DFT results

HNMe2 adsorbed on hydroxylated monoclinic HfO2(001), with 7.6 bridging OH per nm², coverage 0.95 per nm², intact | rev-vdW-DF2//r2SCAN+rVV10 (remark: not checked against measurements) | adsorption energy (negative if bound) -1.00 eV
CH2NH adsorbed on Co(0001) | rev-vdW-DF2 (remark: this method missed its lab check) | adsorption energy E_ads (negative = bound) -1.53 eV | E_form (ref. CH₄(g), NH₃(g), H₂(g)) 0.87 eV
NH2 adsorbed on amorphous Si2N2O with 1.7 NH2, 3.4 OH and 3.4 NH per nm², coverage 0.85 per nm², intact | rev-vdW-DF2//r2SCAN+rVV10 (remark: not checked against measurements; one small patch, and a learned potential made the glass; the surface is metastable, as it has a lower form; a bond of the surface opens) | adsorption energy (negative if bound) -1.47 eV
WCl₄/W(110) | RPBE//rev-vdW-DF2 (remark: the same calculation in rev-vdW-DF2 missed its lab check) | adsorption energy E_ads (negative = bound) -3.36 eV | formation energy referenced to solid W and gas-phase HCl and H₂ -3.40 eV
SiH₂Cl₂ adsorption complex on an isolated two-dimensional WS₂ single layer, coverage 0.72 per nm², intact | RPBE-D3//r2SCAN+rVV10 (remark: not checked against measurements) | adsorption energy (negative if bound) -0.38 eV
CO adsorbed on the Ru(0001) surface with 5.9 preadsorbed CO per nm², 1.02 nm² cell | optB88-vdW//rev-vdW-DF2 (remark: the same calculation in rev-vdW-DF2 missed its lab check on clean surfaces) | adsorption energy E_ads (negative = bound) -1.87 eV | coverage-induced change in adsorption energy from the clean surface (positive if weaker) 0.12 eV
Ti(CH₃)Cl₃(ads) on TiSi₂(021) (C49 structure, Si termination, a < c < b) | RPBE//rev-vdW-DF2 (remark: the same calculation in rev-vdW-DF2 missed its lab check) | adsorption energy E_ads (negative = bound) 0.28 eV | formation energy relative to Ti(s), CH₄(g), HCl(g) and H₂(g) -2.55 eV
HCl on the 2×1 reconstructed Si(100) surface terminated by one H per dimer atom, coverage 0.85 per nm², intact | RPA+rSE@PBEsol//r2SCAN+rVV10 (remark: not checked against measurements) | adsorption energy (negative if bound) -0.17 eV
atomic hydrogen on the bare Cu(111) surface, coverage 1.14 per nm² | vdW-DF2 (remark: the same calculation in r2SCAN+rVV10 missed its lab check) | adsorption energy (negative if bound) -2.37 eV | adsorption energy E_ads, with ½ E(H₂) as the adsorbate reference 0.08 eV
MeSH adsorbed on Si0.5Ge0.5(100)-(2×1), with one H on each dimer atom, coverage 0.82 per nm², intact | HSE06-D3//r2SCAN+rVV10 (remark: not checked against measurements; one random arrangement of the alloy) | adsorption energy (negative if bound) -0.31 eV
atomic fluorine on the bare Ni(111) surface, coverage 1.20 per nm² | vdW-DF2 (remark: the same calculation in r2SCAN+rVV10 missed its lab check) | adsorption energy (negative if bound) -3.95 eV | adsorption energy E_ads, with ½ E(F₂) as the adsorbate reference -3.04 eV
SiClI3 adsorbed on Si-terminated MnP-type RhSi(011) (axes b < a < c) | optB88-vdW//rev-vdW-DF2 (remark: the same calculation in rev-vdW-DF2 missed its lab check; some starts fell apart, so it may be short-lived) | adsorption energy E_ads (negative = bound) -1.04 eV | ΔEf [HCl(g)/SiH₄(g)/HI(g)/H₂(g) reference] -3.88 eV
SiH₃F* on tetragonal MoSi₂(110) (Mo/Si termination) | RPBE//rev-vdW-DF2 (remark: the same calculation in rev-vdW-DF2 missed its lab check) | adsorption energy E_ads (negative = bound) -0.67 eV | E_form (ref. HF(g), SiH₄(g), H₂(g)) -1.65 eV
Ni/Si-terminated NiSi(111) with adsorbed SiH₃Cl | RPBE//rev-vdW-DF2 (remark: the same calculation in rev-vdW-DF2 missed its lab check) | adsorption energy E_ads (negative = bound) 0.18 eV | E_form (ref. SiH₄(g), HCl(g), H₂(g)) -0.50 eV
MeCHO adsorbed on hydroxylated α-Al2O3(0001), with 15.3 bridging OH per nm², coverage 0.73 per nm², intact | rev-vdW-DF2//r2SCAN+rVV10 (remark: not checked against measurements) | adsorption energy (negative if bound) -0.50 eV
Si₂H₆ adsorbate on a bare germanium (100) substrate, p(2×2) buckled-dimer surface, coverage 0.78 per nm², intact | r2SCAN+rVV10 (remark: this method missed its lab check; at best metastable, as a reacted form is lower in r2SCAN+rVV10) | adsorption energy (negative if bound) -0.55 eV
atomic F adsorbed on hydroxylated monoclinic ZrO₂(-111), with 4.5 bridging OH per nm², coverage 0.75 per nm² | rev-vdW-DF2//r2SCAN+rVV10 (remark: not checked against measurements; a bond of the surface opens) | adsorption energy (negative if bound) -3.09 eV | adsorption energy E_ads, with ½ E(F₂) as the adsorbate reference -1.91 eV
AsH₃ on pristine freestanding graphene, coverage 0.77 per nm², intact | RPBE-D3//r2SCAN+rVV10 (remark: not checked against measurements) | adsorption energy (negative if bound) -0.21 eV
MoOI₃ adsorbed on the Mo(110) surface precovered with 14.3 × 10^14 Si atoms/cm², 1.12 nm² cell | RPBE//rev-vdW-DF2 (remark: the same calculation in rev-vdW-DF2 missed its lab check on clean surfaces) | adsorption energy E_ads (negative = bound) -1.31 eV
BuSH adsorbed on bare anatase TiO2(101), coverage 0.86 per nm², intact | ωB97M-V//r2SCAN+rVV10 (remark: not checked against measurements) | adsorption energy (negative if bound) -1.19 eV
Si₂Cl₆ on the bare Y₂O₃(111) surface, bixbyite structure, coverage 0.52 per nm², intact | RPBE-D3//r2SCAN+rVV10 (remark: not checked against measurements; at best metastable, as a reacted form is lower in r2SCAN+rVV10) | adsorption energy (negative if bound) -1.81 eV
acetylacetone (enol) adsorbed on α-cristobalite SiO2(101) with 4.9 F per nm², coverage 0.61 per nm², intact | RPA@PBEsol//r2SCAN+rVV10 (remark: not checked against measurements) | adsorption energy (negative if bound) -0.43 eV
Al/Rh-terminated RhAl(110) with adsorbed Rh(CH₂CHCH₂)₃ | optB88-vdW//rev-vdW-DF2 (remark: the same calculation in rev-vdW-DF2 missed its lab check) | adsorption energy E_ads (negative = bound) -0.82 eV | formation energy referenced to solid Rh and gas-phase CH₄ and H₂ 9.55 eV
CH₃CH₂I/Rh(111) | r2SCAN+rVV10//rev-vdW-DF2 (remark: the same calculation in rev-vdW-DF2 missed its lab check; the slab's lower magnetic state isn't used) | adsorption energy E_ads (negative = bound) -1.57 eV | E_form (ref. CH₄(g), HI(g), H₂(g)) -0.18 eV